HfSeTe₃Zr (Cm), atomically thin sheet, 2 layers
functional: SCAN+rVV10
D(E) averaged from about 0.2 eV below to about 0.2 eV above EF: 0.147 states/eV per atom

CoCrP₂(010) slab (P2₁/m), 7.7 Å film
functional: DFT-r2SCAN
D(E) averaged from about 0.2 eV below to about 0.2 eV above EF: 0.557 states/eV per atom
spin polarisation of the electronic states near the Fermi level: 3.04 %
highest spin magnetic moment among all atomic sites: 2.205 μ_B